{"compound": "a-InGaZnO4 model prepared by cooling at 270 K/ps", "system": "O atom (neighbours Ga at 1.93 Å (which has 6 O), Ga at 1.95 Å (5 O), In at 2.18 Å (5 O)), defect-free, quenched sample 1, 1 eV broadening, energy scale calibrated to ZnO's measured peak", "method": "LAK with a full core hole on r²SCAN geometries", "remark": "such values missed their lab check; a learned potential made the glass", "peak energy of the O K-edge absorption (5th of 5 peaks) [eV]": 547.5}